## MgZn5S2Se4 (Cm)
MACE-MPA-0+D3(BJ) (machine-learned potential) results
formation energy: -0.84 eV per atom

## K2MgNa2P4Zn3 (Fmm2, No. 42)
DFT-HSE06 results
formation energy: -0.53 eV per atom

## LuO6SbZr (P312, No. 149)
DFT-PBEsol results
formation energy: -2.69 eV per atom

## AlAuNb (P-6m2, No. 187)
WC results
formation energy: -0.28 eV per atom

## MgCdHgCuO4 (Cm)
DFT-r2SCAN results
formation energy: -1.18 eV per atom

## Al3Zn2 (R-3m, No. 166)
SevenNet-0 (machine-learned potential) results
formation energy: 0.00 eV per atom

## Al2As2InP (Immm, No. 71)
r²SCAN+SOC results
formation energy: -0.22 eV per atom

## Co3VZn2 (P4/mmm, No. 123)
DFT-PBEsol results
formation energy: -0.13 eV per atom

## BiO6Sr2Y (C2/m, No. 12)
r²SCAN+D3(BJ) results
remark: doubtful: it includes the strain energy of another functional's geometry
formation energy: -2.72 eV per atom

## GaLiMgZn2 (I-4m2, No. 119)
r²SCAN+SOC results
formation energy: -0.01 eV per atom

## CdPb4S5 (R-3m, No. 166)
DFT (LDA) results
formation energy: -0.61 eV per atom

## AlAuLa (C2/m, No. 12)
DFT-HSE06 results
remark: doubtful: it includes the strain energy of another functional's geometry
formation energy: -0.70 eV per atom

## Cs2F6LiRh (P-3m1, No. 164)
DFT (LDA) results
formation energy: -2.57 eV per atom

## Mg3O4Zn (Cmmm, No. 65)
DFT (LDA) results
formation energy: -2.76 eV per atom

## Mg2LaAs2 (P-3m1)
DFT-HSE06 results
remark: doubtful: it includes the strain energy of another functional's geometry
formation energy: -1.11 eV per atom

## Cd3S2Se4Zn3 (P3m1, No. 156)
rev-vdW-DF2 results
formation energy: -0.64 eV per atom